DFT results

HfO2 (Pca21), Ir on Hf's site / r2SCAN with HSE06 band edges / E_ZPL (electron capture, initial charge 0): 3.46 eV / E_rel (e⁻ capture at q = 0): 0.90 eV / mean energy of the phonons coupled to electron capture by a center of charge 0: 66 meV / lower-bound estimate of the Huang–Rhys parameter S for electron trapping in charge state 0: 13.8 / classical barrier for nonradiative electron capture in the 0 charge state: 1.81 eV / luminescence band width at room temperature for capture of an electron by the defect with charge 0: 0.62 eV
ordered Ge0.25Si0.75 (P-4m2), Re substituting for Ge (ReGe), chemically ordered alloy / DD-RSH-CAM (remark: this method missed its lab check on levels) / E_ZPL (electron capture, initial charge 0): 0.58 eV / E_rel (e⁻ capture at q = 0): 0.05 eV / emission maximum assuming radiative electron capture by a center of charge 0: 0.53 eV / luminescence band width at room temperature for capture of an electron by the defect with charge 0: 0.12 eV